Simulation summary

| Formula | Space group | Method | Remark | Formation enthalpy [eV per atom] |
|---|---|---|---|---|
| In2GaPAs2 | P3m1 | DFT (PBEsol) | - | -0.22 |
| ZnIn2Se4 | Ama2 | PBE+D3 | doubtful: it includes the strain energy of another functional's geometry | -0.61 |